Calculated properties

When LiBi3S5 (C2/m) is calculated with r²SCAN shifted to the HSE06 gap, the calculated blueshift of the absorption onset from the bandgap is 0.15 eV, the threshold energy for direct absorption of 10 per micrometer is 2.42 eV, the direct absorption coefficient at 589 nm is 2.7 per μm and the ideal solar cell efficiency for a 0.5 μm thick absorber with direct absorption only is 23.6 %.

We ran r²SCAN+U+rVV10 on VMg₃Cl₈ (R3̄m, #166) and found that its hole effective mass mh* in the (001) plane is 16 m_0 and its m*h,∥c is 24 m_0.

We ran HSE06 on MgNiAu2 (I-4m2) and found that its calculated band gap Eg is 0.00 eV.

When Y2NiRh2Si3 (Amm2) is calculated with HSE06, the calculated band gap Eg is 0.00 eV.

When AlAgSe₂ (R3̄m, #166) is calculated with r²SCAN, the electric field gradient (EFG) Vzz at selenium nuclei is 8.50 ×10²¹ V/m² and the asymmetry parameter η of the Se EFG tensor is 0.00.

We ran r²SCAN+rVV10 on La3InS6 (Cmc21) and found that its second-order elastic constant C11 is 107 GPa, its second-order elastic constant C12 is 38.6 GPa, its second-order elastic constant C13 is 43.5 GPa, its second-order elastic constant C22 is 93.2 GPa, its second-order elastic constant C23 is 38.9 GPa and its second-order elastic constant C33 is 116 GPa.

When Fe₂K₃Cl₉ (P3̄m1, #164) is calculated with r²SCAN+U+rVV10, the electric field gradient (EFG) Vzz at iron nuclei is 2.50 ×10²¹ V/m² and the asymmetry parameter η of the Fe EFG tensor is 0.00.

When RaIF (P4/nmm, #129) is calculated with r²SCAN with spin–orbit coupling, the valence-band spin splitting Δv is 0.00 meV, the valence-band spin-splitting coefficient α is 0.00 eV Å, the conduction band spin-splitting energy is 0.00 meV and the linear spin-splitting coefficient of the conduction band is 0.00 eV Å.

When WNi6Ag (P4/mmm) is calculated with r²SCAN, the second-order elastic constant C11 is 301 GPa, the second-order elastic constant C12 is 178 GPa, the second-order elastic constant C13 is 173 GPa, the second-order elastic constant C33 is 295 GPa, the second-order elastic constant C44 is 120 GPa and the second-order elastic constant C66 is 133 GPa.

When RuCrNbTa (P4mm, #99) is calculated with r²SCAN (remark: metallic, and in good metals electrons carry most of the heat), the K/G is 2.40, the vl is 5.74 km/s, the S-wave velocity VS is 2.97 km/s, the mean acoustic wave velocity is 3.32 km/s, the Debye temp. is 400 K and the minimum lattice thermal conductivity is 1.1 W/m·K.

We ran r²SCAN on Ba₂H₂BrCl (P4mm, #99) and found that its formation energy per atom is -1.76 eV atom⁻¹.

We ran r²SCAN on GaFe₃Ge₂ (P6/mmm, #191) and found that its ε2^inter(0.5 eV) is 46, its ε2^inter(0.75 eV) is 31, its ε2^inter(1 eV) is 25, its ε2^inter(1.25 eV) is 28, its ε2^inter(1.5 eV) is 28 and its ε2^inter(2 eV) is 25.